Task: estimate the HSE06 result for Cl on O's site in BaMg3(CO3)4 in R32 (site 9e at 0.87 0 0.5).
Answer: transition level above valence band (+1/0) 4.15 eV, transition level below conduction band (+1/0) 2.66 eV, transition level above valence band (0/-1) 4.27 eV and transition level below conduction band (0/-1) 2.55 eV

Q: What does r²SCAN with HSE06 band edges give for a V(Sr) center in strontium nitride fluoride in Fd-3m?
A: The transition level above valence band (+4/+3) is 0.60 eV, the transition level below conduction band (+4/+3) is 1.85 eV, the transition level above valence band (+3/+2) is 0.83 eV, the transition level below conduction band (+3/+2) is 1.62 eV, the transition level above valence band (+2/+1) is 0.88 eV and the transition level below conduction band (+2/+1) is 1.57 eV.